Computed values

| Crystal | Space group | System | Functional | Remark | Result |
|---|---|---|---|---|---|
| tetragonal ThNCl | P4/nmm, no. 129 | - | r2SCAN meta-GGA | - | volume per atom 20 Å^3/atom |
| cubic W₃Ir | Pm3̄n, no. 223 | - | PET-OMat-S (machine-learned potential) | - | volume per atom 16 Å^3/atom |
| KAuI4 | P21/c | (001) surface, 13.5 Å film | r2SCAN meta-GGA | - | E_surf 0.1 J m⁻² |
| tetragonal ScTi₄In₅(1 0 1) surface | P4/mmm, no. 123 | 11.9 Å film | r2SCAN meta-GGA | doubtful | average nearest-neighbor distance 2.887 Å; distance between the top and bottom atomic planes of the slab 11.06 Å; minimum nearest-neighbour distance 2.666 Å |
| RbNaZnS2 | C2/c | - | HISS+SOC | - | theoretical Eg 3.9 eV |
| monoclinic SrN | C2/m, no. 12 | - | DFT (PBEsol) | - | mean density of states in a window of roughly ±0.4 eV centred on EF 0.477 states/eV per atom |
| La2AlSi | Pmc21 | neutral Al vacancy, 32-atom cell, from the pure elements | DFT-LDA | doubtful: it includes the strain energy of another functional's geometry | E_f 1.9 eV |
| 4Hb-TaS₂ | P6₃/mmc, no. 194 | Gd_Ta (site 2 of 2), 6.25% Gd | r2SCAN+D3(BJ) | doubtful: the cells may be in different spin or electronic states, so their differences needn't come from the stated change | mean density of states in a window of roughly ±0.4 eV centred on EF 0.426 states/eV per atom; spin polarisation in the vicinity of the Fermi level -5.80 %; total spin magnetic moment of the cell 9.869 μB |
| monoclinic InAl₃P₂As₂ | Cm, no. 8 | - | HSE06 hybrid DFT | - | theoretical Eg 2.2 eV |
| CuInSiTe4 | I-4 | Zn substituting for In, 1 in 5 | SCAN+rVV10 | doubtful: it includes the strain energy of another functional's geometry | substitutional energy 0.4 eV |
| ordered Ba₀.₅Sr₀.₅ | - | (101̄0) thin film, about 11 Å thick, with Ca for the outermost Ba | r2SCAN meta-GGA | - | theoretical Eg 0.0 eV |
| hexagonal perovskite BaNiO₃ | - | Mn_Ni, 1 in 12 | PBE0 | - | theoretical maximum gap around the Fermi energy 4.049 eV; theoretical HOMO-LUMO energy gap ΔEHL 4.049 eV; total spin magnetic moment of the cell 3 μB; maximum spin magnetic moment on a single atom 2.686 μB |
| Cs2UBr6 | Fm-3m | - | HSE06 hybrid DFT | doubtful: the run may have ended in a false, metastable or unconverged electronic or spin state | theoretical Eg 2.6 eV |
| orthorhombic MgCoAs(0 1 0) surface | Pnma, no. 62 | 5.9 Å film | PBEsol+DMFT | - | theoretical Eg 0.0 eV |
| SrPtPoO6 | P312 | neutral Ar interstitial, 27-atom cell | BEEF-vdW | doubtful | theoretical maximum gap around the Fermi energy 0.885 eV |
| trigonal Ni₂AuInSb | P3m1, no. 156 | neutral Niᵢ, 45-atom cell, from the pure elements | OFR2 | doubtful: it includes the strain energy of another functional's geometry | E_f 0.1 eV |